Within r²SCAN, monoclinic Mn4P3 (space group C2/m, monoclinic) is found to have a shortest Mn nearest-neighbour distance of 2.281 Å and a longest Mn–neighbour distance in the first coordination sphere of 2.510 Å.